Computed values

Crystal, Symmetry, System, Functional, Calculated Eg (direct) [eV]
LiNbRhIn, "F4̄3m, no. 216", -, r2SCAN0, 2.251
Li14P2N6O3, P-3, -2.4% biaxial strain in the (0001) plane, r2SCAN, 4.611